Computed values

1. Cu-doped Pd(100) (one substitutional Cu in the topmost layer): r2SCAN+rVV10 on rescaled rev-vdW-DF2 geometries (remark: the same calculation in rev-vdW-DF2 missed its lab check on pure metals) substitution energy of Cu for Pd relative to bulk Cu and bulk Pd -0.12 eV, solute segregation energy (zero at the corresponding site 3.9 Å deep, negative where this site is more stable) 0.16 eV
2. In substituting for one Si atom at a depth of 1.5 Å in Si-terminated CoSi₂(111): BEEF-vdW on rescaled rev-vdW-DF2 geometries (remark: the same calculation in rev-vdW-DF2 missed its lab check on pure metals; the thin clean slab is slightly more stable with its upper planes slid; metastable, as the impurity lies lower away from the site) substitutional incorporation energy (In source: gaseous InH₃ minus 3/2 H₂, Si sink: crystalline Si) 0.24 eV, solute segregation energy (zero at the corresponding site 6.1 Å deep, negative where this site is more stable) 0.17 eV
3. Sn in place of one Al atom 2.1 Å below the Al/Ni-terminated NiAl(110) surface: RPBE on rescaled rev-vdW-DF2 geometries (remark: the same calculation in rev-vdW-DF2 missed its lab check on pure metals) formation energy of substitutional Sn on the Al site (relative to bulk solid α-Sn and Al) 1.60 eV, solute segregation energy (zero at the corresponding site 4.2 Å deep, negative where this site is more stable) -0.06 eV
4. Si in place of one Ru atom 2.1 Å below the Ru(0001) surface: rev-vdW-DF2 (remark: this method missed its lab check on pure metals) substitution energy of Si for Ru relative to bulk Si and bulk Ru -0.57 eV, solute segregation energy (zero at the corresponding site 4.2 Å deep, negative where this site is more stable) -0.30 eV
5. Ge in place of one Co atom 0.2 Å below the Al/Co-terminated CoAl(110) surface: r2SCAN+rVV10 on rescaled rev-vdW-DF2 geometries (remark: the same calculation in rev-vdW-DF2 missed its lab check on pure metals; the slab may have a lower magnetic state) substitution energy of Ge for Co relative to solid Ge and ferromagnetic bulk Co 0.07 eV, solute segregation energy (zero at the corresponding site 4.1 Å deep, negative where this site is more stable) -2.76 eV
6. Br_Ru in RuAl(100) (Al-terminated, site depth 1.3 Å): rev-vdW-DF2 (remark: this method missed its lab check on pure metals; metastable, as the impurity lies over 1 eV lower away from the site) substitution energy ΔE_sub (Br source: HBr gas minus 0.5 H₂, Ru sink: solid Ru) 3.95 eV, solute segregation energy (zero at the corresponding site 4.3 Å deep, negative where this site is more stable) 0.53 eV
7. B in place of one Pt atom in the top plane of the Pt(111) surface, B relaxes off the site: BEEF-vdW on rescaled rev-vdW-DF2 geometries (remark: the same calculation in rev-vdW-DF2 missed its lab check on pure metals) substitutional incorporation energy (B source: gaseous BH₃ minus 3/2 H₂, Pt sink: crystalline Pt) -1.02 eV, solute segregation energy (zero at the corresponding site 4.6 Å deep, negative where this site is more stable) -0.12 eV
8. Nb on W's site in amorphous WN, mean over sites: DFT (r2SCAN) (remark: not checked against measurements; a learned potential made the glass) energy of substitution with Nb and W chemical potentials taken from the bulk elements -1.64 eV
9. Ge substituting for one Si atom at a depth of 4.6 Å in Si-terminated NiSi₂(111): rev-vdW-DF2 (remark: this method missed its lab check on pure metals) substitution energy of Ge for Si relative to bulk Ge and bulk Si 0.43 eV
10. single Ni-for-Si substitution in the top atomic layer of the Si-terminated (112) facet of tetragonal-phase MoSi₂, Ni does not stay on-site when relaxed: BEEF-vdW on rescaled rev-vdW-DF2 geometries (remark: the same calculation in rev-vdW-DF2 missed its lab check on pure metals) substitutional defect formation energy E_f (μ_Ni from ferromagnetic bulk Ni, μ_Si from bulk Si) 0.68 eV, solute segregation energy (zero at the corresponding site 4.4 Å deep, negative where this site is more stable) -1.08 eV
11. substitutional Hf at a top-layer Si site of the Si-terminated Mo₃Si(110) surface: RPBE on rescaled rev-vdW-DF2 geometries (remark: the same calculation in rev-vdW-DF2 missed its lab check on pure metals) substitution energy of Hf for Si relative to bulk Hf and bulk Si 1.53 eV, solute segregation energy (zero at the corresponding site 3.2 Å deep, negative where this site is more stable) -0.32 eV
12. Al_Zr in ZrSi₂(021) (Si-terminated, site depth 1.1 Å), axes c < a < b: RPBE on rescaled rev-vdW-DF2 geometries (remark: the same calculation in rev-vdW-DF2 missed its lab check on pure metals) substitution energy of Al for Zr relative to bulk Al and bulk Zr 2.64 eV
13. S in place of one Ni atom 1.7 Å below the ferromagnetic Ni(100) surface, S relaxes off the site: r2SCAN+rVV10 on rescaled rev-vdW-DF2 geometries (remark: the same calculation in rev-vdW-DF2 missed its lab check on pure metals; metastable, as the impurity lies over 1 eV lower away from the site) E_f(S_Ni) referenced to H₂S(g) − H₂(g) and to FM bulk Ni 0.22 eV, solute segregation energy (zero at the corresponding site 5.2 Å deep, negative where this site is more stable) -0.29 eV
14. Al in place of one Sc atom 4.8 Å below the Sc-terminated ScSi(010) surface, axes c < a < b: BEEF-vdW on rescaled rev-vdW-DF2 geometries (remark: the same calculation in rev-vdW-DF2 missed its lab check on pure metals; run without spin, though it may be magnetic) substitution energy of Al for Sc relative to bulk Al and bulk Sc 2.41 eV
15. Mg in place of one Rh atom 0.5 Å below the Si-terminated MnP-type RhSi(011) surface, axes b < a < c, Mg relaxes off the site: RPBE on rescaled rev-vdW-DF2 geometries (remark: the same calculation in rev-vdW-DF2 missed its lab check on pure metals) substitution energy of Mg for Rh relative to bulk Mg and bulk Rh 1.34 eV, solute segregation energy (zero at the corresponding site 3.3 Å deep, negative where this site is more stable) -0.39 eV
16. Zr at an W site in a-W₂N, site-averaged: RPBE on r2SCAN geometries (remark: not checked against measurements; a learned potential made the glass) energy of substitution with Zr and W chemical potentials taken from the bulk elements -0.57 eV
17. substitutional In (Ru site, 0.2 Å deep) in Ru/Si-terminated RuSi(110) (CsCl prototype), In does not stay on-site when relaxed: rev-vdW-DF2 (remark: this method missed its lab check on pure metals) substitutional incorporation energy (In source: gaseous InH₃ minus 3/2 H₂, Ru sink: crystalline Ru) -1.09 eV, solute segregation energy (zero at the corresponding site 4.2 Å deep, negative where this site is more stable) -3.31 eV
18. Ti_Nb in NbSi₂(10-12) (Si-terminated, site depth 0.7 Å): RPBE on rescaled rev-vdW-DF2 geometries (remark: the same calculation in rev-vdW-DF2 missed its lab check on pure metals) substitution energy of Ti for Nb relative to bulk Ti and bulk Nb 0.00 eV, solute segregation energy (zero at the corresponding site 4.1 Å deep, negative where this site is more stable) -0.12 eV
19. Zr at an Ta site in a-Ru₅₀Ta₅₀, site-averaged: RPBE on r2SCAN geometries (remark: not checked against measurements; a learned potential made the glass; only 2 sites gave a value) energy of substitution with Zr and Ta chemical potentials taken from the bulk elements -0.19 eV
20. Sb on Ti's site in amorphous Ti42C17N41, mean over sites: DFT (r2SCAN) (remark: not checked against measurements; a learned potential made the glass) energy of substitution with Sb and Ti chemical potentials taken from the bulk elements 6.16 eV
21. Zn in place of one Ni atom 0.5 Å below the Ni/Si-terminated NiSi(111) surface, axes b < a < c: rev-vdW-DF2 (remark: this method missed its lab check on pure metals) substitution energy of Zn for Ni relative to solid Zn and ferromagnetic bulk Ni 0.68 eV, solute segregation energy (zero at the corresponding site 4.0 Å deep, negative where this site is more stable) -1.33 eV
22. Rh(100) slab with a single C-for-Rh substitution at 3.7 Å depth, C does not stay on-site when relaxed: r2SCAN+rVV10 on rescaled rev-vdW-DF2 geometries (remark: the same calculation in rev-vdW-DF2 missed its lab check on pure metals) ΔE for host + CH₄(g) → host with C in place of one Rh + 2 H₂(g) + Rh(s) 3.77 eV
23. Ti(0001) slab with a single Hf-for-Ti substitution at 2.2 Å depth: BEEF-vdW on rescaled rev-vdW-DF2 geometries (remark: the same calculation in rev-vdW-DF2 missed its lab check on pure metals; magnetic, but relaxed without spin) substitution energy of Hf for Ti relative to bulk Hf and bulk Ti 0.20 eV
24. Mo(110) slab with a single Hf-for-Mo substitution at 2.1 Å depth: rev-vdW-DF2 (remark: this method missed its lab check on pure metals) substitution energy of Hf for Mo relative to bulk Hf and bulk Mo -0.43 eV, solute segregation energy (zero at the corresponding site 4.4 Å deep, negative where this site is more stable) 0.07 eV
25. As in place of one Si atom in the top plane of the Si-terminated PtSi(011) surface, axes b < a < c: r2SCAN+rVV10 on rescaled rev-vdW-DF2 geometries (remark: the same calculation in rev-vdW-DF2 missed its lab check on pure metals) substitutional incorporation energy (As source: gaseous AsH₃ minus 3/2 H₂, Si sink: crystalline Si) -0.97 eV, solute segregation energy (zero at the corresponding site 5.1 Å deep, negative where this site is more stable) -1.58 eV
26. Rh at an Ta site in a-Ta₃₉Al₁₄N₄₇, site-averaged: DFT (r2SCAN) (remark: not checked against measurements; a learned potential made the glass) energy of substitution with Rh and Ta chemical potentials taken from the bulk elements 1.40 eV
27. Mg at an Ta site in a-Ru₅₀Ta₅₀, site-averaged: PBEsol on r2SCAN geometries (remark: not checked against measurements; a learned potential made the glass; only 2 sites gave a value) energy of substitution with Mg and Ta chemical potentials taken from the bulk elements 0.82 eV
28. F substituting for one Ti atom at a depth of 3.1 Å in Si/Ti-terminated TiSi(210), axes b < c < a, F relaxes off the site: RPBE on rescaled rev-vdW-DF2 geometries (remark: the same calculation in rev-vdW-DF2 missed its lab check on pure metals) substitution energy ΔE_sub (F source: HF gas minus 0.5 H₂, Ti sink: solid Ti) 3.65 eV, solute segregation energy (zero at the corresponding site 5.1 Å deep, negative where this site is more stable) -0.61 eV
29. single Mg-for-Co substitution 0.1 Å under the mixed Co–Si termination of CoSi(100), Mg does not stay on-site when relaxed: r2SCAN+rVV10 on rescaled rev-vdW-DF2 geometries (remark: the same calculation in rev-vdW-DF2 missed its lab check on pure metals; the slab may have a lower magnetic state; the clean slab may be magnetic) substitution energy of Mg for Co relative to solid Mg and ferromagnetic bulk Co 0.07 eV
30. In substituting for one Si atom at a depth of 4.5 Å in Si-terminated IrSi(011), cell edges b₀ < a₀ < c₀: r2SCAN+rVV10 on rescaled rev-vdW-DF2 geometries (remark: the same calculation in rev-vdW-DF2 missed its lab check on pure metals; a whole plane shifted sideways, so it may depend on the slab's size) substitutional incorporation energy (In source: gaseous InH₃ minus 3/2 H₂, Si sink: crystalline Si) 0.07 eV
31. Hf substituting for one Si atom at a depth of 1.9 Å in Si-terminated TaSi₂(10-12): BEEF-vdW on rescaled rev-vdW-DF2 geometries (remark: the same calculation in rev-vdW-DF2 missed its lab check on pure metals) substitution energy of Hf for Si relative to bulk Hf and bulk Si 1.82 eV, solute segregation energy (zero at the corresponding site 4.2 Å deep, negative where this site is more stable) 0.20 eV
32. In-doped Cu(100) (one substitutional In in the topmost layer): r2SCAN+rVV10 on rescaled rev-vdW-DF2 geometries (remark: the same calculation in rev-vdW-DF2 missed its lab check on pure metals) substitutional incorporation energy (In source: gaseous InH₃ minus 3/2 H₂, Cu sink: crystalline Cu) -2.92 eV, solute segregation energy (zero at the corresponding site 5.4 Å deep, negative where this site is more stable) -1.22 eV